r2SCAN+rVV10 run on supported Re_5 cluster on bare β-phase Si3N4(0001), lowest flat-lying form (remark: the surface is metastable, as it has a lower form; the flat form isn't level) finished: minimum Re–Re distance within the cluster = 2.24 Å, minimum distance to surface N atoms = 1.98 Å, overall charge state of the cluster from Bader charge analysis = 1.85 e, total Hirshfeld spin moment of the cluster = 1.9 μ_B, metal–support adhesion energy of the whole cluster, with the free cluster held in its adsorbed shape (positive if bound) = 17.81 eV
r2SCAN+rVV10 run on a 3-atom Re cluster on bare AlN(10-10), lowest heaped or upright form finished: minimum Re–Re distance within the cluster = 2.29 Å, minimum distance to surface N atoms = 2.08 Å, overall charge state of the cluster from Bader charge analysis = -0.30 e, total Hirshfeld spin moment of the cluster = 0.8 μ_B, metal–support adhesion energy of the whole cluster, with the free cluster held in its adsorbed shape (positive if bound) = 7.12 eV